Q: What does DFT-r2SCAN give for a freestanding sheet of In2ZrI6 (space group No. 148) (3 monolayers)?
A: The electron affinity (EA) is 4.17 eV.

Q: What does DFT-r2SCAN give for a (010) slab of In2GaAl2As5 (space group No. 44) (thickness t = 4.1 Å)?
A: The electron affinity (EA) is 3.68 eV.